Zn5(NO3)2(OH)8·2H2O (space group C2/m) was studied in r2SCAN+rVV10, where its calculated band gap equals 3.24 eV.

triclinic Sc7Sb9S24 (space group P1, no. 1) was studied in r2SCANh, where its calculated band gap equals 1.99 eV.